Computed values

rock-salt Ga0.75Sc0.25N doped with 8.33 at.% Lu (cation basis), fully relaxed, single Ga32Sc12Lu4N48 SQS by DFT (PBEsol) (remark: the same calculation in r2SCAN+rVV10 missed its lab check) => energy relative to the wurtzite phase 357.0 meV per formula unit
layered hexagonal (held flat) Al0.75Sc0.25N with Zn on 4.17% of the cation sites and O on 4.17% of the anion sites, stress-free, one quasi-random Al34Sc12Zn2N46O2 cell by DFT-LDA (remark: not checked against measurements) => energy relative to the wurtzite phase 85.6 meV per formula unit
rock-salt AlN doped with 37.5 at.% Sc (cation basis), fully relaxed, single Al30Sc18N48 SQS by r2SCAN meta-GGA (remark: the same calculation in r2SCAN+rVV10 missed its lab check) => energy relative to the wurtzite phase 120.5 meV per formula unit
zincblende AlN with 25% In cation substitution, fully relaxed, single Al36In12N48 SQS by DFT-LDA (remark: not checked against measurements) => energy relative to the wurtzite phase 30.8 meV per formula unit
layered hexagonal phase of AlN with a boron cation fraction of 2.08%, constrained to stay flat, fully relaxed, single Al47BN48 SQS by r2SCAN+rVV10 (remark: not checked against measurements) => energy relative to the wurtzite phase 236.7 meV per formula unit
ZnO in the flat-layer P6_3/mmc-type hexagonal structure (planarity imposed), with Li on 25% and Sc on 25% of cation sites, fully relaxed, single Zn24Li12Sc12O48 SQS by DFT-LDA (remark: not checked against measurements) => energy relative to the wurtzite phase 0.5 meV per formula unit
layered hexagonal AlN (constrained planar) with 8.33% of the cations replaced by Y in complete columns along the c axis, relaxed lattice, Al44Y4N48 simulation cell by DFT (PBEsol) (remark: not checked against measurements) => energy relative to the wurtzite phase 240.0 meV per formula unit
nonpolar layered hexagonal Al0.67Sc0.33N with its layers held flat and calcium substituting for 2.08% of the cations and oxygen for 2.08% of the anions, fully relaxed, single Al31Sc16CaN47O SQS by r2SCAN meta-GGA (remark: not checked against measurements) => energy relative to the wurtzite phase 88.4 meV per formula unit
Be/O co-substituted zinc-blende AlN with cation-site Be and anion-site O fractions of 2.08% and 2.08% respectively, fully relaxed, single Al47BeN47O SQS by r2SCAN+rVV10 (remark: not checked against measurements) => energy relative to the wurtzite phase 47.7 meV per formula unit
zinc blende Al0.67Sc0.33N with Ti on 4.17% of the cation sites and C on 4.17% of the anion sites, stress-free, one quasi-random Al30Sc16Ti2C2N46 cell by HSE06 on r2SCAN+rVV10 geometries (remark: not checked against measurements) => energy relative to the wurtzite phase 120.8 meV per formula unit
Sn-doped layered hexagonal Zn0.67Mg0.33O with charge-compensating cation vacancies (Sn on 2.08%, vacancies on 2.08% of cation sites), layers held flat, fully relaxed, single Zn30Mg16SnO48 SQS by DFT-LDA (remark: not checked against measurements) => energy relative to the wurtzite phase 19.9 meV per formula unit
zinc blende Zn0.67Mg0.33O with Ti on 2.08% of the cation sites and compensating vacancies on 2.08% of the cation sites, stress-free, one quasi-random Zn30Mg16TiO48 cell by r2SCAN meta-GGA (remark: not checked against measurements) => energy relative to the wurtzite phase 34.0 meV per formula unit
rock salt-type GaN:Ca,Ti (8.33% Ca, 8.33% Ti, relative to all cations), fully relaxed, single Ga40Ca4Ti4N48 SQS by DFT-LDA (remark: the same calculation in r2SCAN+rVV10 missed its lab check) => energy relative to the wurtzite phase 583.2 meV per formula unit
layered hexagonal phase of GaN with a boron cation fraction of 20.8%, constrained to stay flat, fully relaxed, single Ga38B10N48 SQS by r2SCAN+rVV10 (remark: not checked against measurements) => energy relative to the wurtzite phase 407.8 meV per formula unit
zinc blende GaN with Li on 2.08% of the cation sites and Zr on 4.17% of the cation sites, stress-free, one quasi-random Ga45Zr2LiN48 cell by HSE06 on r2SCAN+rVV10 geometries (remark: not checked against measurements) => energy relative to the wurtzite phase 30.5 meV per formula unit
rock salt Al0.75Sc0.25N with Ca on 2.08% of the cation sites and Hf on 2.08% of the cation sites, stress-free, one quasi-random Al34Sc12HfCaN48 cell by HSE06 on r2SCAN+rVV10 geometries (remark: the same calculation in r2SCAN+rVV10 missed its lab check) => energy relative to the wurtzite phase 167.9 meV per formula unit